Calculated properties

Ba2CaTa2O8 (R-3m, No. 166) by WC (remark: doubtful: the cell and its end members may not have kept one structure) → excess enthalpy over a mechanical mixture of R-3m Ba3Ta2O8 and R-3m Ca3Ta2O8 53.31 meV atom⁻¹